Calculations on WYN₃ (Pm) (-1.2% (001) biaxial strain) with PBEsol on HSE06 bands + spin-orbit coupling yield an electron mobility at 300 K (mean over directions) of 100.8 cm²/(V s), an electron mobility at 300 K (in the strained plane, on average) of 139.0 cm²/(V s), an electron mobility at 300 K (normal to the strained plane) of 24.32 cm²/(V s), a hole mobility at 300 K (mean over directions) of 85.45 cm²/(V s), a hole mobility at 300 K (in the strained plane, on average) of 109.8 cm²/(V s) and a hole mobility at 300 K (normal to the strained plane) of 36.71 cm²/(V s).